Calculated properties

Formula	Symmetry	System	Theory	Surface energy [J/m2]
ThHg2	P63/mmc	(11-20) surface, 4.8 Å film	DFT-PBEsol	1.1